Computed values

Q: What does r2SCAN on r2SCAN+rVV10 geometries give for a C atom (in a molecule with no bond to the surface; bonded to 3 H and N; one of 2 alike) of intact adsorbed SiH3(NMe2) on α-cristobalite SiO2(101) surface with 4.9 single silanol groups per nm² (coverage 0.61 per nm²)?
A: The Q_Bader of C (ground state) is 0.35 e, the C Bader charge (core-hole state, incl. hole charge) is -0.76 e, the screening electrons gained by the adsorbate with the core hole (Bader count, which overstates charge transfer) is 0.06 and the highest minus lowest initial-state C 1s core-level shift (CLS) among like atoms is 0.12 eV.

Task: estimate the r2SCAN on r2SCAN+rVV10 geometries result for a C atom (bonded to 3 H and C; one of 4 alike) of intact adsorbed Hf(NEtMe)4 on clean (100) surface of silicon with p(2×2) ordering of buckled dimers (coverage 0.42 per nm²).
Answer: Q_Bader of C (ground state) -0.03 e, C Bader charge (core-hole state, incl. hole charge) -1.08 e, screening electrons gained by the adsorbate with the core hole (Bader count, which overstates charge transfer) 0.19 and highest minus lowest initial-state C 1s core-level shift (CLS) among like atoms 0.24 eV

Q: What does r2SCAN on r2SCAN+rVV10 geometries give for a C atom (bonded to 2 H and 2 C; one of 2 alike) of intact adsorbed BuSH on TiO2(101) (anatase, clean surface) (coverage 0.86 per nm²)?
A: The Q_Bader of C (ground state) is 0.05 e, the C Bader charge (core-hole state, incl. hole charge) is -1.07 e, the screening electrons gained by the adsorbate with the core hole (Bader count, which overstates charge transfer) is 0.10 and the highest minus lowest initial-state C 1s core-level shift (CLS) among like atoms is 0.17 eV.

Task: estimate the r2SCAN on r2SCAN+rVV10 geometries result for a C atom (bonded to H, 2 C and Co; one of 5 alike) of intact adsorbed CoCp(CO)2 on clean Co(0001) surface (coverage 1.19 per nm²).
Answer: Q_Bader of C (ground state) -0.13 e, C Bader charge (core-hole state, incl. hole charge) -1.25 e, screening electrons gained by the adsorbate with the core hole (Bader count, which overstates charge transfer) 0.77 and highest minus lowest initial-state C 1s core-level shift (CLS) among like atoms 0.07 eV